Simulation summary

According to HSE06 on r2SCAN+rVV10 geometries, layered hexagonal (held flat) AlN with Sc on 25% of the cation sites, with the dopants filling adjacent basal planes in turn (stress-free, Al36Sc12N48 cell) (remark: this method missed its lab check) has a calculated band gap Eg (counting any defect levels) of 3.95 eV.